First-principles data

| compound | method | result |
|---|---|---|
| hexagonal Co(0001) on hexagonal NbN(10-10) | r²SCAN+rVV10 | work of separation 2.86 J/m²; shortest distance across 1.91 Å; contact potential -0.391 eV |
| Sb(0001)–ML WSSe (Se side down) interface | r²SCAN+rVV10 | unrelaxed work of separation 0.251 J/m²; spacing 3.59 Å; work function of the contact 4.18 eV; change of vacuum level on adding the sheet 0.625 eV |